Simulation summary

r2SCAN+rVV10 predicts that NaCl-type MnTe has an effective hole mass mh* along the direction of largest mass of 0.28 m₀, a vertical energy spacing from the valence band edge to the next band below of 0.00 eV, a smallest vertical gap to the next band up among states near the conduction band edge of 0.41 eV and a minimum splitting between the top two valence bands near the VBM of 0.00 eV. Experiment gives MnTe (hexagonal, P63/mmc) a hole mass of 0.3 m_e (single crystal, 6e+18 carriers per cm³, 100 K, p-type, from thermopower and resistivity). r2SCAN+rVV10 predicts that MgHgO2 in R-3m has an effective hole mass mh* along the direction of largest mass of 2.78 m₀, a vertical energy spacing from the valence band edge to the next band below of 0.00 eV, a smallest vertical gap to the next band up among states near the conduction band edge of 2.86 eV, a minimum splitting between the top two valence bands near the VBM of 0.00 eV, a magnitude of the exchange splitting of the conduction band edge of 0.00 eV and an absolute VBM offset between spin channels of 0.00 eV. DFT (r2SCAN) gives rhombohedral BaHf(BO3)2 in R-3, no. 148 an effective hole mass mh* along the direction of largest mass of 12.17 m₀, a vertical energy spacing from the valence band edge to the next band below of 0.22 eV, a smallest vertical gap to the next band up among states near the conduction band edge of 0.36 eV, a minimum splitting between the top two valence bands near the VBM of 0.01 eV, a magnitude of the exchange splitting of the conduction band edge of 0.00 eV and an absolute VBM offset between spin channels of 0.00 eV. DFT (r2SCAN) predicts that monoclinic Ba2Sn(BO3)2 in C2/m, no. 12 has an effective hole mass mh* along the direction of largest mass of 39.24 m₀, a vertical energy spacing from the valence band edge to the next band below of 1.97 eV, a smallest vertical gap to the next band up among states near the conduction band edge of 0.81 eV and a minimum splitting between the top two valence bands near the VBM of 1.80 eV. r2SCAN+rVV10 gives β-NaFeO2-type LiInSe2 an effective hole mass mh* along the direction of largest mass of 1.74 m₀, a vertical energy spacing from the valence band edge to the next band below of 0.04 eV, a smallest vertical gap to the next band up among states near the conduction band edge of 0.67 eV and a minimum splitting between the top two valence bands near the VBM of 0.01 eV. DFT (r2SCAN) predicts that trigonal Tl2CdBr8 in P-3, no. 147 has an effective hole mass mh* along the direction of largest mass of 8.43 m₀, a vertical energy spacing from the valence band edge to the next band below of 0.34 eV, a smallest vertical gap to the next band up among states near the conduction band edge of 0.62 eV, a minimum splitting between the top two valence bands near the VBM of 0.06 eV and a r2SCAN-calculated average conduction-band effective mass parallel to the layers of 0.33 m₀. r2SCAN+rVV10 predicts that tetragonal NaMnP in P4/nmm, no. 129 has an effective hole mass mh* along the direction of largest mass of 19.65 m₀, a vertical energy spacing from the valence band edge to the next band below of 0.00 eV, a smallest vertical gap to the next band up among states near the conduction band edge of 0.00 eV and a minimum splitting between the top two valence bands near the VBM of 0.00 eV. DFT (r2SCAN) predicts that wurtzite-derived Zn3MoN4 has an effective hole mass mh* along the direction of largest mass of 2.02 m₀, a vertical energy spacing from the valence band edge to the next band below of 0.46 eV, a smallest vertical gap to the next band up among states near the conduction band edge of 0.00 eV and a minimum splitting between the top two valence bands near the VBM of 0.39 eV. r2SCAN+rVV10 gives tetragonal Sn2OS in P4/nmm, no. 129 an effective hole mass mh* along the direction of largest mass of 1.57 m₀, a vertical energy spacing from the valence band edge to the next band below of 1.50 eV, a smallest vertical gap to the next band up among states near the conduction band edge of 1.10 eV, a minimum splitting between the top two valence bands near the VBM of 0.75 eV and a hole effective mass averaged in the layer plane of 0.78 m₀. DFT (r2SCAN) gives Nb2O5 in C2 an effective hole mass mh* along the direction of largest mass of 4.43 m₀, a vertical energy spacing from the valence band edge to the next band below of 1.10 eV, a smallest vertical gap to the next band up among states near the conduction band edge of 0.89 eV, a minimum splitting between the top two valence bands near the VBM of 0.94 eV and a complexity factor Nv*K* for electrons of 2.2. r2SCAN+rVV10 gives trigonal SrMg2N2 in P-3m1, no. 164 an effective hole mass mh* along the direction of largest mass of 1.27 m₀, a vertical energy spacing from the valence band edge to the next band below of 0.02 eV, a smallest vertical gap to the next band up among states near the conduction band edge of 2.13 eV, a minimum splitting between the top two valence bands near the VBM of 0.00 eV, a magnitude of the exchange splitting of the conduction band edge of 0.00 eV and an absolute VBM offset between spin channels of 0.00 eV. r2SCAN+rVV10 predicts that trigonal Ag2SeO3 in P31m, no. 157 has an effective hole mass mh* along the direction of largest mass of 28.98 m₀, a DOS effective mass md* for holes of 7.20 m₀, a vertical energy spacing from the valence band edge to the next band below of 0.00 eV and a minimum splitting between the top two valence bands near the VBM of 0.00 eV.